We ran r2SCAN+U+rVV10 on VPtF8 [Pmna, orthorhombic] and found that its net spin moment is 0.00 Bohr magnetons per atom. When VCu2LiSe4 [P-42m, tetragonal] is calculated with HSE06 hybrid DFT, the net spin moment is 0.00 Bohr magnetons per atom. When molybdenum dioxide [Fm-3m, cubic] is calculated with r2SCAN+U, the net spin moment is 0.67 Bohr magnetons per atom. We ran DFT (PBEsol) on Ta3Sb [Pm-3n, cubic] and found that its net spin moment is 0.00 Bohr magnetons per atom. When zinc germanium nitride [P-4m2, tetragonal] is calculated with HSEsol, the net spin moment is 0.00 Bohr magnetons per atom. When AgY [Cmcm, orthorhombic] is calculated with r2SCAN meta-GGA, the net spin moment is 0.00 Bohr magnetons per atom. We ran r2SCAN meta-GGA on Cs2PbSi [I-42d] and found that its net spin moment is 0.00 Bohr magnetons per atom. We ran r2SCAN meta-GGA on MoTi7N8 [R3m, rhombohedral] and found that its net spin moment is 0.00 Bohr magnetons per atom. When HfBi2O4F2 [I4/mmm, tetragonal] is calculated with HSE06 hybrid DFT, the net spin moment is 0.00 Bohr magnetons per atom. We ran r2SCAN meta-GGA on GaAl5 [P63/mmc] and found that its net spin moment is 0.00 Bohr magnetons per atom. When AlBe3CuTe5 [P1, triclinic] is calculated with r2SCAN+rVV10, the net spin moment is 0.00 Bohr magnetons per atom. When InGeSe [R-3m, rhombohedral] is calculated with HSE06+D3, the net spin moment is 0.00 Bohr magnetons per atom. When (SF3)(BF4) [Pnma] is calculated with r2SCAN+rVV10, the net spin moment is 0.00 Bohr magnetons per atom. When V2HfSr3O9 [P-3m1, trigonal] is calculated with r2SCAN meta-GGA (remark: the magnetic order is undecided), the net spin moment is 0.13 Bohr magnetons per atom. We ran r2SCAN meta-GGA on skippenite (Bi2TeSe2) and found that its net spin moment is 0.00 Bohr magnetons per atom. When NiCoTiScAs2 [R3m, rhombohedral] is calculated with r2SCAN meta-GGA, the net spin moment is 0.00 Bohr magnetons per atom. We ran r2SCAN meta-GGA on Ti3HfN5 [C2/m, monoclinic] and found that its net spin moment is 0.00 Bohr magnetons per atom. We ran r2SCAN meta-GGA on IrReW6 [Pm-3, cubic] and found that its net spin moment is 0.00 Bohr magnetons per atom. We ran HSE06+D3 on tin disulfide [R-3m, rhombohedral] and found that its net spin moment is 0.00 Bohr magnetons per atom. We ran r2SCAN meta-GGA on WNa4O5 [P21/c, monoclinic] and found that its net spin moment is 0.00 Bohr magnetons per atom. When TaIrK2O6 [Fm-3m, cubic] is calculated with r2SCAN meta-GGA, the net spin moment is 0.20 Bohr magnetons per atom. We ran rev-vdW-DF2 on Mg2LiSbP [Cmcm, orthorhombic] and found that its net spin moment is 0.00 Bohr magnetons per atom. We ran r2SCAN meta-GGA on pyrite-type tin dioxide [Pa-3, cubic] and found that its net spin moment is 0.00 Bohr magnetons per atom. When MnAc2O4 [P42/ncm, tetragonal] is calculated with r2SCAN+U, the net spin moment is 0.00 Bohr magnetons per atom. When Sc3WN [Pm-3m] is calculated with r2SCAN meta-GGA, the net spin moment is 0.22 Bohr magnetons per atom. When HfIn2O5 [Pnma, orthorhombic] is calculated with r2SCAN meta-GGA, the net spin moment is 0.00 Bohr magnetons per atom. When AuZnCuSiTe4 [I-4, tetragonal] is calculated with HSE06+D3, the net spin moment is 0.00 Bohr magnetons per atom. We ran HSE06 hybrid DFT on ZnGa2ON2 [Cmc21] and found that its net spin moment is 0.00 Bohr magnetons per atom. When Be2La2SrP4ON10 [P4bm, tetragonal] is calculated with r2SCAN meta-GGA, the net spin moment is 0.00 Bohr magnetons per atom. We ran r2SCAN meta-GGA on ordered Ta0.5Nb0.5 [Pm-3m, cubic] and found that its net spin moment is 0.00 Bohr magnetons per atom. We ran HSE06 hybrid DFT on Zr3O3N2 [Cmcm, orthorhombic] and found that its net spin moment is 0.00 Bohr magnetons per atom. We ran vdW-DF-cx on Os2Mo2N [R-3m, rhombohedral] and found that its net spin moment is 0.00 Bohr magnetons per atom.